First-principles data

LaTeI (space group Pnma) by PBE → calculated smallest valence-to-conduction band separation at the same k-point 1.58 eV
CaSO4 (space group I4_1/amd) by HSE06 → calculated smallest valence-to-conduction band separation at the same k-point 7.99 eV, density 3.00 g/cm^3, energy above the convex hull of competing phases 22 meV atom⁻¹; vs observed: CaSO4 (anhydrite, Cmcm): density = 2.9 g/cm³
NaLiY2O4 (space group Pmma) by HSE06 → calculated smallest valence-to-conduction band separation at the same k-point 5.93 eV
SrBiO2Br (space group I4mm) by HSE06 → calculated smallest valence-to-conduction band separation at the same k-point 3.51 eV
double perovskite Pr2FeCrO6 by r2SCAN (remark: 4f levels left out) → calculated smallest valence-to-conduction band separation at the same k-point 1.24 eV
RbMnO2 (space group C2/m) by r²SCAN+rVV10 → calculated smallest valence-to-conduction band separation at the same k-point 2.35 eV
Rb2HgZnF6 (space group Fm-3m) by HSE06 → calculated smallest valence-to-conduction band separation at the same k-point 3.75 eV
BaMg(CO3)2 (space group R-3c) by PBE0 → calculated smallest valence-to-conduction band separation at the same k-point 7.14 eV, density 3.79 g/cm^3, energy above the convex hull of competing phases 1 meV atom⁻¹; vs observed: BaMg(CO3)2 (norsethite, R32): density = 3.837 g/cm³